Computed values

We ran HSE06 on r²SCAN geometries on an O atom (bonded to 2 In, 1 Ga and 1 Zn; 3.59 Å from the defect) at an O vacancy holding one H (charge +1; as H on metal; the missing O was bonded to 2 In and 1 Zn; nearest metals In at 2.1 Å, In at 2.1 Å, Zn at 2.3 Å, Ga at 2.9 Å and Zn at 3.1 Å) in a-InGaZnO4 (remark: such values missed their lab check; a learned potential made the glass; the structure isn't a minimum in HSE06) and found that its quadrupole coupling C_Q of ¹⁷O is -3.05 MHz.